DFT results

* N on O's site with added H near the interface of amorphous Al2O3 on ZnO(11-20), located in ZnO, interface 1 at a distance of 2.3 Å: hybrid DFT (HSE06) (remark: one site in one model; not checked against measurements) hydrogen binding energy (> 0 if bound) relative to the interstitial 5.5 Å within ZnO, E_F at mid-gap of ZnO 1.13 eV, binding energy of H (positive for bound) referenced to the H interstitial 5.5 Å deep in ZnO, E_F at the conduction-band minimum of ZnO 1.74 eV